First-principles data

Compound; Symmetry; Method; Result
Sc2SrTe4; P2/m, No. 10; r2SCAN+rVV10, averaged at 300 K; ⟨mh*⟩ 0.33 m_0
Ca3Sb2I6; R-3m, No. 166; r2SCAN, averaged at 300 K; ⟨mh*⟩ 2.61 m_0
ilmenite-type MgGeO3; -; r2SCAN, averaged at 300 K; ⟨mh*⟩ 3.39 m_0
Dion–Jacobson Ta3Ca2RbO10; -; a calculation of effective masses (r2SCAN on HSE06's structure, without spin-orbit coupling); "⟨mh*⟩ 3.43 m_0; electron density-of-states effective mass 0.88 m_0; minimum directional electron effective mass 0.30 m_0; energy separation to the next conduction band at the CBM 0.21 eV; hole DOS mass 9.65 m_0; smallest principal effective mass of holes 2.30 m_0"